Simulation summary

Within LAK on r2SCAN geometries, a Ga atom (neighbours O at 1.81, 1.84, 1.85 and 1.86 Å; nearest metal Ga at 2.84 Å; 2.88 Å from the defect) at interstitial H (charge 0; as unbonded H; nearest metals Ga at 2.2 Å, Ga at 2.9 Å, Ga at 3.0 Å, Ga at 3.1 Å and Ga at 3.1 Å) in a-In-Ga-O (cation ratio In:Ga = 1:5) (remark: a learned potential made the glass; the isotropic part lacks core polarization; this form is never the stable one in HSE06) is found to have a ⁶⁹Ga isotropic HFC constant of -22.7 MHz, a ⁶⁹Ga hyperfine tensor eigenvalue closest to zero of -21.4 MHz, a ⁶⁹Ga hyperfine principal value (intermediate in magnitude) of -23.0 MHz and a principal ⁶⁹Ga hyperfine coupling constant of largest magnitude of -23.8 MHz.
A Ga atom (neighbours O at 1.84, 1.85, 1.86 and 1.93 Å; nearest metal Zn at 2.92 Å; 4.05 Å from the defect) at an O vacancy (charge +1; the missing O was bonded to 1 In and 2 Ga; nearest metals Ga at 1.5 Å, Ga at 1.7 Å, In at 2.4 Å, In at 3.4 Å and In at 3.7 Å) in amorphous InGaZnO4 quenched at 270 K/ps was studied in HSE06 on r2SCAN geometries (remark: not checked against measurements; a learned potential made the glass; this method's Ga and In couplings were 30 to 70% too small in two measured radicals; the isotropic part lacks core polarization; this form is never the stable one in HSE06), where its ⁶⁹Ga isotropic HFC constant equals 93.0 MHz, its ⁶⁹Ga hyperfine tensor eigenvalue closest to zero equals 88.0 MHz, its ⁶⁹Ga hyperfine principal value (intermediate in magnitude) equals 88.0 MHz and its principal ⁶⁹Ga hyperfine coupling constant of largest magnitude equals 102 MHz.
Within r²SCAN, a Ga atom (neighbours O at 1.81, 1.83, 1.83 and 1.89 Å; nearest metal Zn at 2.81 Å; 6.13 Å from the defect) at an O vacancy holding one H (charge 0; as H on metal; the missing O was bonded to 1 Ga and 2 Zn; nearest metals Zn at 1.5 Å, Zn at 2.1 Å, Ga at 2.7 Å, Ga at 3.0 Å and Ga at 3.4 Å) in amorphous Ga-Zn oxide (Ga:Zn = 1:1) (remark: not checked against measurements; a learned potential made the glass; this method's Ga and In couplings were 30 to 70% too small in two measured radicals; the isotropic part lacks core polarization; this form is never the stable one in HSE06) is found to have a ⁶⁹Ga isotropic HFC constant of 77.3 MHz, a ⁶⁹Ga hyperfine tensor eigenvalue closest to zero of 73.8 MHz, a ⁶⁹Ga hyperfine principal value (intermediate in magnitude) of 74.6 MHz and a principal ⁶⁹Ga hyperfine coupling constant of largest magnitude of 83.6 MHz.
Within r²SCAN, a Ga atom (neighbours O at 1.84, 1.85, 1.86 and 1.95 Å; nearest metal Ga at 2.95 Å; 2.09 Å from the defect) at an O vacancy (charge +1; the missing O was bonded to 4 Ga; nearest metals Ga at 1.7 Å, Ga at 2.1 Å, Ga at 2.2 Å, Ga at 2.3 Å and Ga at 3.3 Å) in amorphous form of Ga2O3 (remark: not checked against measurements; a learned potential made the glass; this method's Ga and In couplings were 30 to 70% too small in two measured radicals; the isotropic part lacks core polarization; this form is never the stable one in HSE06) is found to have a ⁶⁹Ga isotropic HFC constant of 121 MHz, a ⁶⁹Ga hyperfine tensor eigenvalue closest to zero of 109 MHz, a ⁶⁹Ga hyperfine principal value (intermediate in magnitude) of 111 MHz and a principal ⁶⁹Ga hyperfine coupling constant of largest magnitude of 144 MHz.
A Ga atom (neighbours O at 1.80, 1.82, 1.83 and 1.93 Å; nearest metal Zn at 3.00 Å; 4.48 Å from the defect) at an O vacancy (charge +1; the missing O was bonded to 5 Zn; nearest metals Zn at 2.2 Å, Zn at 2.2 Å, Zn at 2.3 Å, Zn at 2.4 Å and Zn at 2.7 Å) in a-Ga-Zn-O (cation ratio Ga:Zn = 1:5) was studied in r²SCAN (remark: not checked against measurements; a learned potential made the glass; it may ionize in a larger cell; this method's Ga and In couplings were 30 to 70% too small in two measured radicals; the isotropic part lacks core polarization; this form is never the stable one in HSE06), where its ⁶⁹Ga isotropic HFC constant equals 50.6 MHz, its ⁶⁹Ga hyperfine tensor eigenvalue closest to zero equals 47.6 MHz, its ⁶⁹Ga hyperfine principal value (intermediate in magnitude) equals 48.0 MHz and its principal ⁶⁹Ga hyperfine coupling constant of largest magnitude equals 56.2 MHz.
Within HSE06 on r2SCAN geometries, a Ga atom (neighbours O at 1.80, 1.83, 1.88 and 1.90 Å; nearest metal Ga at 3.06 Å; 4.47 Å from the defect) at an O vacancy (charge +1; the missing O was bonded to 3 Ga; nearest metals Ga at 1.7 Å, Ga at 1.7 Å, Ga at 1.9 Å, Ga at 3.2 Å and Zn at 3.3 Å) in a-Ga-Zn-O (cation ratio Ga:Zn = 5:1) (remark: not checked against measurements; a learned potential made the glass; this method's Ga and In couplings were 30 to 70% too small in two measured radicals; the isotropic part lacks core polarization; this form is never the stable one in HSE06) is found to have a ⁶⁹Ga isotropic HFC constant of 168 MHz, a ⁶⁹Ga hyperfine tensor eigenvalue closest to zero of 160 MHz, a ⁶⁹Ga hyperfine principal value (intermediate in magnitude) of 160 MHz and a principal ⁶⁹Ga hyperfine coupling constant of largest magnitude of 183 MHz.
A Ga atom (neighbours O at 1.83, 1.84 and 1.88 Å; nearest metal Ga at 2.78 Å; 1.69 Å from the defect) with the most spin in its sphere at an O vacancy (charge +1; the missing O was bonded to 2 Ga and 1 Zn; nearest metals Ga at 1.7 Å, Ga at 1.8 Å, Zn at 2.6 Å, Zn at 3.2 Å and Ga at 3.3 Å) in amorphous In-Ga-Zn-O (In:Ga:Zn = 1:3:6) was studied in HSE06 on r2SCAN geometries (remark: not checked against measurements; a learned potential made the glass; this method's Ga and In couplings were 30 to 70% too small in two measured radicals; the isotropic part lacks core polarization; this form is never the stable one in HSE06), where its ⁶⁹Ga isotropic HFC constant equals 846 MHz, its ⁶⁹Ga hyperfine tensor eigenvalue closest to zero equals 782 MHz, its ⁶⁹Ga hyperfine principal value (intermediate in magnitude) equals 785 MHz and its principal ⁶⁹Ga hyperfine coupling constant of largest magnitude equals 970 MHz.
A Ga atom (neighbours O at 1.86, 1.87, 1.87 and 1.89 Å; H at 1.95 Å; nearest metal Ga at 2.72 Å; 1.95 Å from the defect) at an O vacancy holding two H (charge +1; as two H on metals; the missing O was bonded to 2 Ga and 2 Zn; nearest metals Ga at 2.2 Å, Zn at 2.4 Å, Ga at 2.4 Å, Zn at 2.6 Å and Ga at 3.6 Å) in a-Ga-Zn-O (cation ratio Ga:Zn = 2:1) was studied in LAK on r2SCAN geometries (remark: a learned potential made the glass; the isotropic part lacks core polarization; this form is never the stable one in HSE06), where its ⁶⁹Ga isotropic HFC constant equals -162 MHz, its ⁶⁹Ga hyperfine tensor eigenvalue closest to zero equals -149 MHz, its ⁶⁹Ga hyperfine principal value (intermediate in magnitude) equals -165 MHz and its principal ⁶⁹Ga hyperfine coupling constant of largest magnitude equals -171 MHz.
A Ga atom (neighbours O at 1.85, 1.88 and 1.89 Å; nearest metal Ga at 2.87 Å; 1.87 Å from the defect) with the most spin in its sphere at an O vacancy holding one H (charge 0; as H on metal; the missing O was bonded to 3 Ga; nearest metals Ga at 1.9 Å, Ga at 1.9 Å, Ga at 2.0 Å, Ga at 3.3 Å and Ga at 3.3 Å) in amorphous In-Ga-Zn oxide (In:Ga:Zn = 1:3:2) was studied in r²SCAN (remark: not checked against measurements; a learned potential made the glass; it may ionize in a larger cell; this method's Ga and In couplings were 30 to 70% too small in two measured radicals; the isotropic part lacks core polarization; this form is never the stable one in HSE06), where its ⁶⁹Ga isotropic HFC constant equals 3599 MHz, its ⁶⁹Ga hyperfine tensor eigenvalue closest to zero equals 3521 MHz, its ⁶⁹Ga hyperfine principal value (intermediate in magnitude) equals 3523 MHz and its principal ⁶⁹Ga hyperfine coupling constant of largest magnitude equals 3752 MHz.
Within r²SCAN, a Ga atom (neighbours O at 1.87, 1.88, 1.90, 1.96 and 2.12 Å; nearest metal Ga at 2.93 Å; 2.51 Å from the defect) at interstitial H (charge 0; as H on metal; nearest metals Ga at 2.1 Å, Ga at 2.5 Å, In at 2.5 Å, Ga at 2.6 Å and Ga at 3.1 Å) in a-In-Ga-O (cation ratio In:Ga = 1:2) (remark: a learned potential made the glass; this method's Ga and In couplings were 30 to 70% too small in two measured radicals; the isotropic part lacks core polarization; this form is never the stable one in HSE06) is found to have a ⁶⁹Ga isotropic HFC constant of -35.9 MHz, a ⁶⁹Ga hyperfine tensor eigenvalue closest to zero of -34.9 MHz, a ⁶⁹Ga hyperfine principal value (intermediate in magnitude) of -36.1 MHz and a principal ⁶⁹Ga hyperfine coupling constant of largest magnitude of -36.8 MHz.
A Ga atom (neighbours O at 1.83, 1.86, 1.88 and 1.90 Å; nearest metal Zn at 2.84 Å; 4.01 Å from the defect) at an O vacancy (charge +1; the missing O was bonded to 3 Ga; nearest metals Ga at 1.6 Å, Ga at 1.8 Å, Ga at 2.4 Å, Ga at 3.6 Å and Ga at 3.7 Å) in amorphous In-Ga-Zn-O (In:Ga:Zn = 1:4:1) was studied in LAK on r2SCAN geometries (remark: not checked against measurements; a learned potential made the glass; the isotropic part lacks core polarization; this form is never the stable one in HSE06), where its ⁶⁹Ga isotropic HFC constant equals 59.9 MHz, its ⁶⁹Ga hyperfine tensor eigenvalue closest to zero equals 55.1 MHz, its ⁶⁹Ga hyperfine principal value (intermediate in magnitude) equals 55.6 MHz and its principal ⁶⁹Ga hyperfine coupling constant of largest magnitude equals 68.9 MHz.
A Ga atom (neighbours O at 1.80, 1.85 and 1.85 Å; nearest metal In at 3.02 Å; 1.98 Å from the defect) at an O vacancy (charge +1; the missing O was bonded to 3 In and 1 Ga; nearest metals In at 1.9 Å, Ga at 2.0 Å, In at 2.7 Å, In at 2.7 Å and In at 3.6 Å) in amorphous In-Ga-Zn-O (In:Ga:Zn = 3:1:1) was studied in r²SCAN (remark: not checked against measurements; a learned potential made the glass; this method's Ga and In couplings were 30 to 70% too small in two measured radicals; the isotropic part lacks core polarization; this form is never the stable one in HSE06), where its ⁶⁹Ga isotropic HFC constant equals 445 MHz, its ⁶⁹Ga hyperfine tensor eigenvalue closest to zero equals 408 MHz, its ⁶⁹Ga hyperfine principal value (intermediate in magnitude) equals 413 MHz and its principal ⁶⁹Ga hyperfine coupling constant of largest magnitude equals 514 MHz.
Within r²SCAN, a Ga atom (neighbours O at 1.86, 1.88 and 1.90 Å; nearest metal Ga at 3.11 Å; 1.95 Å from the defect) with the most spin in its sphere at an O vacancy (charge +1; the missing O was bonded to 3 Ga; nearest metals Ga at 1.8 Å, Ga at 2.0 Å, Ga at 2.5 Å, In at 3.4 Å and Ga at 3.9 Å) in a-In-Ga-O (cation ratio In:Ga = 1:1) (remark: not checked against measurements; a learned potential made the glass; it may ionize in a larger cell; this method's Ga and In couplings were 30 to 70% too small in two measured radicals; the isotropic part lacks core polarization; this form is never the stable one in HSE06) is found to have a ⁶⁹Ga isotropic HFC constant of 2970 MHz, a ⁶⁹Ga hyperfine tensor eigenvalue closest to zero of 2906 MHz, a ⁶⁹Ga hyperfine principal value (intermediate in magnitude) of 2907 MHz and a principal ⁶⁹Ga hyperfine coupling constant of largest magnitude of 3097 MHz.
Within HSE06 on r2SCAN geometries, a Ga atom (neighbours O at 1.87, 1.87, 1.88 and 1.93 Å; nearest metal Ga at 3.05 Å; 4.06 Å from the defect) at an O vacancy (charge +1; the missing O was bonded to 1 In and 2 Ga; nearest metals Ga at 1.7 Å, In at 2.0 Å, Ga at 2.4 Å, Zn at 2.7 Å and Ga at 3.6 Å) in amorphous In-Ga-Zn-O (In:Ga:Zn = 1:2:1) (remark: not checked against measurements; a learned potential made the glass; this method's Ga and In couplings were 30 to 70% too small in two measured radicals; the isotropic part lacks core polarization; this form is never the stable one in HSE06) is found to have a ⁶⁹Ga isotropic HFC constant of 54.9 MHz, a ⁶⁹Ga hyperfine tensor eigenvalue closest to zero of 52.8 MHz, a ⁶⁹Ga hyperfine principal value (intermediate in magnitude) of 53.0 MHz and a principal ⁶⁹Ga hyperfine coupling constant of largest magnitude of 58.9 MHz.
A Ga atom (neighbours O at 1.82, 1.83 and 1.88 Å; nearest metal Ga at 2.98 Å; 2.65 Å from the defect) with the most spin in its sphere at an O vacancy holding one H (charge 0; as H on metal; the missing O was bonded to 3 In and 1 Ga; nearest metals In at 2.1 Å, In at 2.4 Å, Ga at 2.6 Å, In at 3.0 Å and In at 3.0 Å) in amorphous In-Ga-Zn-O (In:Ga:Zn = 4:1:1) was studied in HSE06 on r2SCAN geometries (remark: not checked against measurements; a learned potential made the glass; this method's Ga and In couplings were 30 to 70% too small in two measured radicals; the isotropic part lacks core polarization; this form is never the stable one in HSE06), where its ⁶⁹Ga isotropic HFC constant equals 1811 MHz, its ⁶⁹Ga hyperfine tensor eigenvalue closest to zero equals 1733 MHz, its ⁶⁹Ga hyperfine principal value (intermediate in magnitude) equals 1735 MHz and its principal ⁶⁹Ga hyperfine coupling constant of largest magnitude equals 1965 MHz.